* Cu4GeO8Si [#82]: HSE net spin moment 0.29 μB per atom
* Ni [Fm-3m]: SCAN net spin moment 0.77 μB per atom [observed: saturation moment per atom 0.6 μB (bulk)]